DFT results

α-cristobalite SiO2(101) with 4.9 Q³ silanols/nm², C atom (in C4H11O2Si; bonded to 2 H, O and C; one of 2 alike) of the adsorbed product of the step O-Si(OEt)3* → O-SiH(OEt)2* + MeCH=O (earlier: Si(OEt)4 binds at O-H and loses OEt as EtOH), surface coverage 0.61 nm⁻² / HSE06 ΔSCF on r2SCAN+rVV10 geometries (remark: not checked against measurements; the product may have lower forms) / C 1s core-level shift (CLS) vs. gas-phase TEOS C bonded to 2 H, O and C 0.38 eV